{"formula": "LaYO3", "sg": "P6/mmm", "case": "N_O center, on 1 of 18 sublattice sites", "xc": "DFT (r2SCAN)", "unit-cell parameter a [Å]": 6.133, "c-axis length [Å]": 6.362, "average bond length at the dopant site (4 nearest neighbors) [Å]": 2.431, "relative change in mean atomic volume [%]": 0.829}
{"formula": "Ba2Sr8Mg", "sg": "P4/mmm", "xc": "DFT (r2SCAN)", "unit-cell parameter a [Å]": 6.074, "c-axis length [Å]": 16.91}
{"formula": "Sc2CoAl4Ge2", "sg": "I4/mmm", "case": "Cu_Ge center, on 1 of 8 sublattice sites", "xc": "DFT (r2SCAN)", "unit-cell parameter a [Å]": 4.015, "c-axis length [Å]": 18.72, "average bond length at the dopant site (9 nearest neighbors) [Å]": 2.724, "relative change in mean atomic volume [%]": -0.210}
{"formula": "Ti2Sn", "sg": "P63/mmc", "case": "Nb substituting for Ti (14-fold site), 1 in 24", "xc": "DFT (r2SCAN)", "unit-cell parameter a [Å]": 4.732, "c-axis length [Å]": 5.619, "average bond length at the dopant site (14 nearest neighbors) [Å]": 3.030, "relative change in mean atomic volume [%]": 0.091}